Calculations on W(CO)₆ adsorbate on a hydroxylated monoclinic ZrO₂(-111) surface with a bridging OH coverage of 4.5 per nm² (associative (non-dissociative) adsorption at 0.75 nm⁻²) with r2SCAN+rVV10 yield a shortest bond from adsorbate O to surface Zr of 2.61 Å and a largest change in W-C bond length on adsorption of -0.025 Å.